formula	space group	theory	k²_max (thickness-shear mode) [%]	maximum effective transverse piezoelectric coefficient e31,f [C/m²]	energy-harvesting figure of merit FOM_max [GPa]
Na3Y3B4O12	P63mc	r2SCAN meta-GGA	2.2	0.26	0.64
Ti3GeO8	C222	r2SCAN meta-GGA	0.9	0.60	2.0
FeCu2GeSe4	I-42m	r²SCAN and PBEsol+U	0.3	0.13	0.1
CrAl3O6	Pc	r²SCAN+U and HSE06	0.8	0.31	1.0
CaGeSe2	Pm	r²SCAN+rVV10 and r²SCAN	10.3	1.22	4.8
6H-CdI2	P3m1	r²SCAN+rVV10 and r²SCAN	0.1	0.02	0.01
Ni4Ti3Sb4	I-42m	r2SCAN meta-GGA	1.0	0.43	0.83
TaCo2Sr3O9	C2	r²SCAN+U and HSE06	17.8	4.32	33.4